Calculations on a Hf atom (bonded to 4 I, and to 3 O of the surface) of intact adsorbed HfI4 on amorphous Al2O3 with 7.2 OH per nm² (coverage 0.90 per nm²) with PBEsol ΔSCF on r2SCAN+rVV10 geometries (remark: its lab check passed, but had no case like this; one small patch, and a learned potential made the glass; the surface is metastable, as it has a lower form; its calibration, in a metal, may not carry over; a bond of the surface opens; less sure for a transition metal in a compound) yield a core-level Hf 4f7/2 binding energy (from the vacuum level of the adsorbate-free surface, calibrated to one measured line) of 21.42 eV.
With HSE06 on r2SCAN geometries, we obtain for an O atom (bonded to 1 Ga and 3 Zn; 3.77 Å from the defect) at an O vacancy (charge 0; the missing O was bonded to 2 In, 1 Ga and 1 Zn; nearest metals In at 1.8 Å, Zn at 1.9 Å, Ga at 2.2 Å, In at 2.7 Å and Zn at 3.2 Å) in amorphous InGaZnO4 (remark: such values missed their lab check; a learned potential made the glass) a quadrupole coupling C_Q of ¹⁷O of 5.01 MHz.
Calculations on MoCp(CO) adsorbed on Mo(110) with rev-vdW-DF2 (remark: close to its periodic image, so may depend on the cell's size) yield a shortest bond from adsorbate Mo to surface Mo of 2.44 Å, a shortest bond from adsorbate C to surface Mo of 2.14 Å, a shortest bond from adsorbate O to surface Mo of 2.09 Å, a longest C-C bond length within the adsorbate of 1.51 Å, a longest Mo-C bond length within the adsorbate of 2.44 Å and a C-O bond length within the adsorbate of 1.32 Å.
With HSE06-D3//r2SCAN+rVV10, we obtain for acetylacetone (enol) adsorbed on Si(110), with one H on each top Si atom (coverage 0.80 per nm², reacted: C5H9O2 (with H from the surface, on Si), 1 C-H bond opened and 1 C-H bond formed) (remark: not checked against measurements; other products may be lower) a reactive adsorption energy from the gas (negative if exothermic) of -1.12 eV.
With ωB97M-V/SMD//B3LYP-D4, we obtain for H3PO4-assisted hydrolysis of the Si–N bond of SiH-NH at a corner of the Si4(NH)6 cage (silicon nitride cluster model, other corners H-terminated) in aqueous solution (extra explicit waters: 3, etchant: 1 M, mechanism: associative) (remark: this method missed its lab check; the change with temperature is unreliable; rough, as its top isn't a saddle; ωB97M-V's Si-N barriers are far below those from measured etch rates) a Gibbs energy barrier at 80 °C (largest rise from the reactants or any minimum reached first) of 21.7 kJ/mol, a log10 of the Eyring rate per bond in s⁻¹ (80 °C, 1 mol/L of etchant) of 9.7, a Gibbs energy barrier at 160 °C (largest rise from the reactants or any minimum reached first) of 35.9 kJ/mol and a log10 of the Eyring rate per bond in s⁻¹ (160 °C, 1 mol/L of etchant) of 8.6.
Calculations on the AlH3Br* + TiBr3* ⟶ TiHBr3* + AlH2Br* step at the Al-terminated γ-TiAl (110) slab with harmonic transition-state theory on r2SCAN+rVV10//rev-vdW-DF2 (remark: the same calculation in rev-vdW-DF2 missed its lab check on barriers; a bond is so stretched that an adsorbate may be little more than its pieces; the energy of spin polarization is rev-vdW-DF2's; the slab's lower magnetic state isn't used; further bonds break past the saddle) yield a log10 of the forward rate constant in s⁻¹ (200 °C, per site at unit coverages) of 11.9, a log10 of the forward rate constant in s⁻¹ (300 °C, per site at unit coverages) of 12.1 and a log10 of the forward rate constant in s⁻¹ (400 °C, per site at unit coverages) of 12.2.
With r2SCAN ΔSCF on r2SCAN+rVV10 geometries, we obtain for a C atom (in C3H9Si; bonded to 3 H and Si, and to Ru of the surface; one of 2 alike) of reacted SiHMe3 (split into C3H9Si (on Ru) and H (on Ru)) on bare Ru(0001) (coverage 0.99 per nm²) (remark: its lab check passed, but had no case like this; other products may be lower) a core-level C 1s binding energy (from the Fermi level, calibrated to one measured line) of 283.62 eV.
With r2SCAN+rVV10 with HSE06 band edges, we obtain for boron substituting for tellurium (B_Te) in rhombohedral antimony telluride (substitutional on Wyckoff letter c (multiplicity 6), antimony coordination number 3, mean neighbour distance 3.00 Å) (remark: an unsure finite-size correction; spin-orbit coupling matters here, and is left out; a charge may not be stable; this method missed its lab check) a transition level above valence band (-2/-3) of 0.36 eV and a transition level below conduction band (-2/-3) of 0.07 eV.
Calculations on the reaction MoOCl4 → MoOCl4* (with its Mo=O added across a bond of the surface's Si, which opens) on α-cristobalite SiO2(101) with a surface Si-H density of 4.9 nm⁻² (1.63 nm² surface unit cell) with optB88-vdW//r2SCAN+rVV10 (remark: not checked against measurements) yield a reaction energy (from the separated reactants to the adsorbed products) of 0.36 eV.
Calculations on the fourth transition state in the aqueous cleavage of the B-N bond of B(OH)2-NHBH2 (a cluster model of boron nitride) by H3PO4 (3 further explicit waters, etchant at 1 mol/L, associative path; at this point: B-N breaks and H transfer) with ωB97M-V/SMD//B3LYP-D4 yield a B-N Wiberg bond order (bond to the leaving group) of 0.33, an intrinsic atomic orbital charge on the central B of 0.89 e and an intrinsic atomic orbital charge on the leaving N of -0.76 e.
Calculations on V_Mo–V_Te divacancy in free-standing monolayer 2H-MoTe2 with rev-vdW-DF2 (remark: not checked against measurements) yield a binding energy (positive if they attract) (between neutral defects) of 1.92 eV.
With r2SCAN, we obtain for Ti-for-W substitution at the (112)[1-10] symmetric tilt grain boundary in WSi2 with the C11b structure (lowest-energy site, one solute atom per 0.82 nm²) a shortest Ti-Si distance from the solute of 2.57 Å, a shortest Ti-W distance from the solute of 3.40 Å and a Voronoi volume of the Ti solute of 15.6 Å³.
With r2SCAN, we obtain for Cl-doped amorphous In-Ga-O (one Cl_O, In:Ga = 2:1) (relative to half a molecule each of Cl2 and O2, electron chemical potential at the CBM, O site with original nearest neighbours Ga at 1.87, 1.89 Å and In at 2.41, 2.47 Å) (remark: a learned potential made the glass; not checked against measurements; one site in one model) a formation energy (charge +1) of 2.00 eV.
Calculations on the reaction SiCl4(g) → SiCl3* + Cl* (dissociative adsorption) at two neighbouring atoms of a step's edge (bare Si and bare Si) on H-precovered 4H-SiC(000-1) surface with bilayer steps, bare only where the reaction needs open sites (surface cell area 2.62 nm²) with rev-vdW-DF2//r2SCAN+rVV10 (remark: r2SCAN+rVV10 missed its lab check on barriers; a spin crossing wasn't calculated; its electronic state is in doubt) yield an activation barrier (from the adsorbed state) of 0.23 eV, a reverse barrier of 2.91 eV and an overall barrier (largest rise from any state to a later one) of 0.23 eV.
Calculations on the hydrogen-vacancy pair (H_i–v_Al) in wurtzite aluminum nitride (charge 0, spin 1, about Cs symmetry, nucleus: N with 3 Al at 1.87 to 1.89 Å, with the most spin, mean of 2 alike) with HSE06 yield a net p spin on the atom (in its PAW sphere) of 0.485 electrons.
Calculations on H2O adsorbed on single-layer WSe2 without a substrate (associative (non-dissociative) adsorption at 0.66 nm⁻²) with ωB97M-V//r2SCAN+rVV10 (remark: not checked against measurements) yield an adsorption energy (negative if bound) of -0.14 eV.
With r2SCAN+rVV10, we obtain for the reaction Ru(acac)2(CO)2 → Ru(acac)(CO)2* + acac* (with further changes of bonds; Ru(acac)2(CO)2 = bis(acetylacetonato)dicarbonylruthenium) on bare C54-TiSi2(001) (1.57 nm² cell) (remark: this method missed its lab check on barriers; a higher saddle may lie on the way; crowded by its periodic images; other bonds change too; the slab has a lower form) a transition-state energy (relative to the separated reactants) of -3.29 eV.
With LAK on r2SCAN geometries, we obtain for an O atom (bonded to 1 In and 2 Ga; 2.92 Å from the defect) at an O vacancy (charge 0; the missing O was bonded to 3 In and 1 Zn; nearest metals Zn at 1.8 Å, In at 1.9 Å, In at 2.1 Å, In at 2.2 Å and In at 3.6 Å) in amorphous mixed oxide of indium, gallium and zinc in the atomic proportions 2:1:1 (remark: such values missed their lab check; a learned potential made the glass; includes a lasting rearrangement of the glass) a quadrupole coupling C_Q of ¹⁷O of 4.55 MHz.
With r2SCAN + one-dimensional multiphonon theory with HSE06 coupling, we obtain for iridium substituting for gallium (Ir_Ga) in CuAu-I ordered In0.5Ga0.5As (total magnetic moment 0 μB for q = +2 and 1 μB for q = +1) (remark: one charge would lose its carrier to a band; such values missed their lab check badly, and real capture can be far faster) a direct multiphonon capture cross-section at 300 K (hole capture at charge +1) of 2.1e-16 cm².
With r2SCAN, we obtain for an O vacancy near the interface of m-HfO2(001) on a-SiO2 (a-SiO2 side, 4.6 Å from interface 2, site with 2 Si nearest neighbors) (remark: one site in one model; shallow levels aren't counted) a stable charge with the Fermi level at the VBM of monoclinic HfO2 of 2 e and a stable charge with the Fermi level at the CBM of monoclinic HfO2 of 0.00 e.
Calculations on the reaction O-H* + RuCp2 → O-Ru(C5H5)* + CpH (RuCp2 = bis(cyclopentadienyl)ruthenium) on (0001) surface of β-Si3N4 with 6.0 OH and 6.0 NH groups per square nanometre (10 Pa gas pressure, 1.50 nm² cell) with transition-state theory on r2SCAN+rVV10 (remark: this method missed its lab check on sticking probabilities; the slab has a lower form) yield a Arrhenius activation energy of the reaction from the adsorbed state (250 °C) of 1.80 eV, a log10 of the prefactor of the reaction from the adsorbed state in s⁻¹ (250 °C) of 12.6, a log10 of the rate constant of the reaction from the adsorbed state in s⁻¹ (250 °C) of -4.7, a log10 of the reverse rate constant in s⁻¹ (250 °C) of 7.2 and a log10 of the reaction probability per collision (250 °C) of -18.9.
With rev-vdW-DF2 on r2SCAN+rVV10 geometries, we obtain for single Ca atom on defective monolayer h-BN (divacancy, free-standing) (remark: the same calculation in r2SCAN+rVV10 missed its lab check) a binding energy (at its deepest site, against the free atom, positive if bound) of 6.47 eV, an energy relative to the free atom (at the transition state for passing through) of -4.23 eV, an energy relative to an adatom on the pristine sheet (at its deepest site) of -6.27 eV and an energy relative to an adatom on the pristine sheet (at the transition state for passing through) of -4.02 eV.
With HSE06, we obtain for tantalum substituting for hafnium (Ta_Hf) in orthorhombic hafnium oxide (space group Pca21) (lowest-energy configuration for each charge state) (remark: not checked against measurements) a relaxation volume (charge -1, Fermi level at the valence band top) of 1.4 Å³ and a relaxation volume (charge -1, Fermi level at the conduction band bottom) of 0.0 Å³.
Calculations on the gas-phase dissociative ionization e⁻ + Zr(OMe)4 → Zr(OMe)3⁺ + OCH3 + 2 e⁻ with r2SCAN-D4//ωB97X-D3(BJ) (remark: not checked against measurements) yield a thermochemical threshold energy at 0 K of 10.47 eV.